Rb2NaSc(BO3)2 in P-3m1
functional: HSE06 hybrid DFT
high-frequency dielectric constant ε_∞: 2.88
lowest zone-center optical phonon frequency: 83 cm⁻¹
wavenumber of the highest vibrational mode at the Brillouin zone center with TO–LO splitting: 1331 cm⁻¹

trigonal cesium aluminum molybdenum oxide CsAlMo2O8 in P-3m1
functional: r2SCAN meta-GGA
high-frequency dielectric constant ε_∞: 2.81
lowest zone-center optical phonon frequency: -37 cm⁻¹
wavenumber of the highest vibrational mode at the Brillouin zone center with TO–LO splitting: 1015 cm⁻¹

orthorhombic barium magnesium fluoride BaMgF4 in Cmc2_1
functional: r2SCAN meta-GGA
high-frequency dielectric constant ε_∞: 2.25

cubic barium platinum titanium oxide Ba2PtTiO6 in Fm-3m
functional: r2SCAN meta-GGA
high-frequency dielectric constant ε_∞: 6.99
lowest optical phonon frequency: 132 cm⁻¹
wavenumber of the highest vibrational mode at the Brillouin zone center with TO–LO splitting: 745 cm⁻¹
maximum refractive index n over all polarization directions: 2.64
largest principal Born effective charge of Ti: 8.37 e

rhombohedral potassium scandium selenide KScSe2 in R-3m
functional: r2SCAN meta-GGA
high-frequency dielectric constant ε_∞: 5.77
lowest zone-center optical phonon frequency: 109 cm⁻¹
wavenumber of the highest vibrational mode at the Brillouin zone center with TO–LO splitting: 295 cm⁻¹
lowest polar transverse optical phonon frequency ω_TO: 155 cm⁻¹
zero-frequency birefringence: 1.34

tetragonal lithium calcium titanium oxide Li2CaTiO4 in I-42m
functional: r2SCAN meta-GGA
high-frequency dielectric constant ε_∞: 3.52
lowest zone-center optical phonon frequency: 190 cm⁻¹
wavenumber of the highest vibrational mode at the Brillouin zone center with TO–LO splitting: 836 cm⁻¹

monoclinic lithium titanium oxide Li2TiO3 in C2/m
functional: HSE06 hybrid DFT
high-frequency dielectric constant ε_∞: 4.06
lowest zone-center optical phonon frequency: 75 cm⁻¹
wavenumber of the highest vibrational mode at the Brillouin zone center with TO–LO splitting: 793 cm⁻¹

trigonal barium zinc niobium oxide Ba3ZnNb2O9 in P-3m1
functional: r2SCAN meta-GGA
high-frequency dielectric constant ε_∞: 4.72
lowest zone-center optical phonon frequency: 96 cm⁻¹
wavenumber of the highest vibrational mode at the Brillouin zone center with TO–LO splitting: 787 cm⁻¹
average polar-mode frequency ⟨ω⟩: 146 cm⁻¹

cubic ZnRa2TeO6 in Fm-3m
functional: r2SCAN meta-GGA
high-frequency dielectric constant ε_∞: 4.49
lowest zone-center optical phonon frequency: 104 cm⁻¹
wavenumber of the highest vibrational mode at the Brillouin zone center with TO–LO splitting: 657 cm⁻¹
average polar-mode frequency ⟨ω⟩: 149 cm⁻¹

rhombohedral La2GeI2 in R-3m
functional: r2SCAN meta-GGA
high-frequency dielectric constant ε_∞: 10.17

Li4Sr3CaAs4 in P63mc
functional: r2SCAN meta-GGA
high-frequency dielectric constant ε_∞: 7.69

cubic Mo3Li3Na4O12Cl in P-43n
functional: r2SCAN meta-GGA
high-frequency dielectric constant ε_∞: 2.39
lowest zone-center optical phonon frequency: 58 cm⁻¹
wavenumber of the highest vibrational mode at the Brillouin zone center with TO–LO splitting: 924 cm⁻¹
average polar-mode frequency ⟨ω⟩: 166 cm⁻¹